Calculated properties

Compound	Symmetry	Functional	Lightness (L*)	a* coordinate in CIELAB color space	b*	C*
LaSc₂Y	Fm-3m, No. 225	r2SCAN	73	6	-3	6
Al₂Cu₃Hf₂Pd	P3m1, No. 156	r2SCAN	74	1	1	1
Br₃La₃Si	I4₁32, No. 214	r2SCAN+rVV10	51	-2	-5	6
NiPd₂Ta	I4/mmm, No. 139	r2SCAN	80	0.00	-2	2
Ag₃GeSr	P4/nmm, No. 129	r2SCAN	85	-3	2	4
AlCu₂LaSi	P4/nmm, No. 129	r2SCAN	74	-1	1	2
Ag₄Au₄Ca	I4/mmm, No. 139	r2SCAN	89	-2	10	11
Ca6AuBi5	Cmmm	r2SCAN+rVV10	78	-4	16	16
Nb5NiRu6	Immm	r2SCAN	82	0.00	-2	2
Ga₂IrSc₄Zn	R-3m, No. 166	r2SCAN	75	-1	2	2
Al₃CuGe₂Ti₃	P-62m, No. 189	r2SCAN	75	2	-1	2
AuLa₂Mg₄Pt	Amm2, No. 38	r2SCAN	83	0.00	2	2
SeY₂Zn	R-3m, No. 166	r2SCAN	71	1	10	10
SrZn3Al	I4mm	r2SCAN	86	-9	14	16
Ga₆Ir₅	Immm, No. 71	r2SCAN	79	-2	12	13
Mo₅PdTa₆	Immm, No. 71	r2SCAN	82	0.00	4	4
O₆Ra₂SbTl	Fm-3m, No. 225	r2SCAN	45	0.00	0.00	0.00
PdPt₃Zn	P2₁/m, No. 11	r2SCAN	84	1	5	5
Pt₂TiZn₃	C2/m, No. 12	r2SCAN	79	-1	1	1
Bi2Cu2InO4Se2	I4/mmm	r2SCAN+rVV10	55	-1	-3	3
LaRh2As2	C2/m	r2SCAN	73	1	5	5
ScNiRuZn	F-43m	r2SCAN	77	5	3	6
AuIr₂Ta₂	P4/mbm, No. 127	r2SCAN	76	1	0.00	1
AgAu₇Ba₂	P-4m2, No. 115	r2SCAN	76	-2	13	13